According to DFT-LDA, a (101)-oriented surface of Hf₅Ru₄Co [P4/mmm] (12.5 Å film) (remark: doubtful: it includes the strain energy of another functional's geometry) has a specific surface energy of 2.9 J/m².